Computed values

When Ag2 Si1 Te4 Zn1 [I-4, no. 82] (temperature: 300) is calculated with HSE06, the HSE06 κ<sub>ph</sub>(300 K) along the crystallographic c axis from the Peierls–Boltzmann equation is 1.39 W m⁻¹ K⁻¹.

When Ba3 N2 O12 Si6 [P-3, no. 147] (temperature: 300) is calculated with HSE06, the HSE06 κ<sub>ph</sub>(300 K) along the crystallographic c axis from the Peierls–Boltzmann equation is 1.62 W m⁻¹ K⁻¹.